DFT results

Within HSE06, Sr2SeTe (R-3m) is found to have a calculated band gap of 2.56 eV. Within PBEsol, intermetallic AlSc2In (P4/mmm) (remark: doubtful: differences from other cells or methods may come from unequal k-meshes, smearings or other settings) is found to have an elastic constant C44 of 72.23 GPa. 3C-silicon carbide ((111) in-plane biaxial strain of +1%, no out-of-plane cell relaxation) was studied in CAM-B3LYP, where its calculated smallest direct gap equals 9.048 eV, its energy relative to the unstrained cell equals 3.865 meV/atom and its mean in-plane stress, positive in tension equals 6.200 GPa. In experiments on unstrained SiC (3C, F-43m), the smallest direct gap is 6.0 eV (298 K). CoNi2Al (R-3m) was studied in r2SCAN, where its magnetic moment equals 0.67 μB/atom. Within HSE06, intermetallic Ru3Ni2 (Cmmm) is found to have a volume of 12.2 Å³/atom. CoIrGe2Si2 (R-3m) was studied in PBEsol (remark: without LO-TO splitting), where its highest zone-center phonon equals 324 cm-1. Within PBEsol, intermetallic Y3LuCo4 (Cm) (pressurized to 2.5 GPa) (remark: without LO-TO splitting) is found to have a highest zone-center phonon of 269 cm-1. AlB2-type tungsten diboride was studied in OFR2, where its density of states within about 0.2 eV of the Fermi level equals 0.463 states/eV per atom and its mean Fermi velocity equals 7.176 10⁵ m/s. HgZnSe2 (mercury zinc selenide) (Cm) (pressurized to 1 GPa) was studied in PET-MAD-S 1.6 (machine-learned potential) (remark: without LO-TO splitting), where its highest zone-center phonon equals 219 cm-1. intermetallic Ru5Cu3 (P-6m2) (in the unit cell of Ru5Pt3) was studied in r2SCAN-L, where its density of states within about 0.2 eV of the Fermi level equals 0.837 states/eV per atom. In7P6As (R3m) was studied in PET-MAD-S 1.6 (machine-learned potential), where its elastic constant C44 equals 24.93 GPa, its Poisson's ratio (Hill average) equals 0.303, its Vickers hardness (empirical estimate) equals 4.334 GPa, its longitudinal speed of sound in a polycrystal equals 4.584 km/s, its transverse speed of sound in a polycrystal equals 2.435 km/s and its elastic Debye temperature equals 273.2 K. Within r2SCAN, SrMnRhP2 (I-4m2) is found to have an elastic constant C33 of 92.54 GPa, an elastic constant C44 of 39.13 GPa, a Poisson's ratio (Hill average) of 0.259, a longitudinal speed of sound in a polycrystal of 5.301 km/s, a transverse speed of sound in a polycrystal of 3.023 km/s and an elastic Debye temperature of 383.8 K. ZnCu2SiS2Se2 (Fmm2) was studied in SevenNet-l3i5 (machine-learned potential), where its lowest optical phonon at the zone centre (negative if imaginary) equals 61.27 cm⁻¹. Within r2SCAN, AlAgGeSeS3 (P1) is found to have a mean distance from S to its 3 nearest neighbours of 2.354 Å. Within r2SCAN+D4, KLiCdO2 (potassium lithium cadmium oxide) (P3m1) is found to have a hole mass (harmonic mean over directions) of 1.057 m_e. Within PET-OMat-S+D3(BJ) (machine-learned potential), Bi2OS2 (P4/nmm) (+2.25% shear deformation between [001] and [100]) (remark: without LO-TO splitting) is found to have a highest zone-center phonon of 470 cm-1.